Calculated properties

| Crystal | System | Method | Remark | Result |
|---|---|---|---|---|
| T-phase (P42/nmc) HfO₂ (101) film with 6 layers of metal ions and vacuum on both sides | indexed on a 3.6 × 3.6 × 5.2 Å cell, bare, doped with 2 Gd for Hf and 1 O vacancy per 45 Å² cell, dopants in the second cation layer | PBEsol on r2SCAN+rVV10 geometries | not checked against measurements; the doped film is only metastable | solution energy (taking up bixbyite Gd2O3 and giving off monoclinic HfO2) -0.716 eV per Gd; change on doping in the vacuum-level step (face near the dopants minus far face) -1.12 eV |
| T-phase (P42/nmc) ZrO₂ (101) film with 6 layers of metal ions and vacuum on both sides | indexed on a 3.6 × 3.6 × 5.2 Å cell, bare, doped with 2 Gd for Zr and 1 O vacancy per 45 Å² cell, dopants in the middle layers | LDA on r2SCAN+rVV10 geometries | not checked against measurements; the doped film is only metastable | solution energy (taking up bixbyite Gd2O3 and giving off monoclinic ZrO2) -0.256 eV per Gd; magnitude of the change on doping in the vacuum-level step 0.05 eV |
| polar o-phase (Pca21) Hf₀.₅Zr₀.₅O₂ (100) film with 6 layers of metal ions and vacuum on both sides | polar axis c, Hf and Zr in alternate planes, 1×2 cell, bare, doped with 2 Gd for Hf and 1 O vacancy per 51 Å² cell, dopants in the second cation layer at the face with the lower vacuum level before doping | r2SCAN on r2SCAN+rVV10 geometries | not checked against measurements; the doped film is only metastable | solution energy (taking up bixbyite Gd2O3 and giving off monoclinic HfO2) 0.602 eV per Gd; change on doping in the vacuum-level step (face with the higher vacuum level before doping minus face with the lower vacuum level before doping) 0.39 eV |